Simulation summary

When a (11-20)-oriented surface of ordered Cd0.5Hg0.5Te in P3m1, no. 156 (slab thickness = 11.5 Å) is calculated with HSE06, the average distance from each atom to its closest neighbor is 2.793 angstrom, the separation of the film's two opposite outermost atomic planes is 9.637 angstrom and the minimum interatomic distance is 2.747 angstrom.

When a (001)-oriented surface of tetragonal PdF2 (slab thickness = 3.5 Å) is calculated with r²SCAN, the average distance from each atom to its closest neighbor is 1.926 angstrom, the separation of the film's two opposite outermost atomic planes is 1.674 angstrom and the minimum interatomic distance is 1.926 angstrom.

When a slab model of the (101) surface of PdPt2Fe3 (thickness ≈ 10 Å, indexed as {301} in the underlying tetragonal cell, Co substituted for the outermost Pt) is calculated with PBEsol, the average distance from each atom to its closest neighbor is 2.498 angstrom, the thickness excluding van der Waals radii is 9.207 angstrom and the minimum distance d_min from a substitution site to any atom in the rest of the slab is 2.356 angstrom.

We ran PBEsol on a (110)-oriented surface of AlY8 in I4/mmm, no. 139 (slab thickness = 14.8 Å) and found that its average distance from each atom to its closest neighbor is 3.289 angstrom, its separation of the film's two opposite outermost atomic planes is 11.93 angstrom and its minimum interatomic distance is 3.212 angstrom.

When a (11-20)-oriented surface of AlScY2O6 in R-3, no. 148 (slab thickness = 8.2 Å) is calculated with r²SCAN, the average distance from each atom to its closest neighbor is 1.968 angstrom, the separation of the film's two opposite outermost atomic planes is 7.209 angstrom and the minimum interatomic distance is 1.822 angstrom.

We ran HSE06 on a (010)-oriented surface of SrS2 in C2/c, no. 15 (slab thickness = 9.0 Å) and found that its average distance from each atom to its closest neighbor is 2.381 angstrom, its separation of the film's two opposite outermost atomic planes is 7.757 angstrom and its minimum interatomic distance is 2.106 angstrom.

When the (11-20) surface of Na2Li2CaBi2 in R-3m (12.3 Å film) is calculated with HSE06, the average distance from each atom to its closest neighbor is 2.988 angstrom, the separation of the film's two opposite outermost atomic planes is 10.29 angstrom and the minimum interatomic distance is 2.792 angstrom.

We ran PBEsol on a slab model of the (111) surface of VK2Br6 (≈12-Å-thick layer with the outermost K substituted by Rb, indices in the ordered crystal's lattice basis) and found that its average distance from each atom to its closest neighbor is 2.698 angstrom, its thickness excluding van der Waals radii is 8.747 angstrom and its minimum distance d_min from a substitution site to any atom in the rest of the slab is 3.471 angstrom.

When the (101) surface of Y3RuAu2 in P4/mmm (9.9 Å film) is calculated with r²SCAN, the average distance from each atom to its closest neighbor is 2.890 angstrom, the separation of the film's two opposite outermost atomic planes is 8.661 angstrom and the minimum interatomic distance is 2.669 angstrom.

We ran PBEsol on a slab model of the (10-11) surface of RhRu (~9 Å thick ({20-21} of the parent hexagonal lattice), outermost Rh replaced by Pt) and found that its average distance from each atom to its closest neighbor is 2.565 angstrom, its thickness excluding van der Waals radii is 8.707 angstrom and its minimum distance d_min from a substitution site to any atom in the rest of the slab is 2.565 angstrom.

We ran r²SCAN on a (100)-oriented surface of CuRbFCl2 in I4/mcm, no. 140 (slab thickness = 7.3 Å) and found that its average distance from each atom to its closest neighbor is 2.312 angstrom, its separation of the film's two opposite outermost atomic planes is 6.727 angstrom and its minimum interatomic distance is 1.951 angstrom.

We ran PBEsol on a (001) film of Pd2Ni (about 12 Å thick ({110} on the underlying cubic axes), with Pt for the outermost Pd) and found that its average distance from each atom to its closest neighbor is 2.589 angstrom, its thickness excluding van der Waals radii is 10.65 angstrom and its minimum distance d_min from a substitution site to any atom in the rest of the slab is 2.564 angstrom.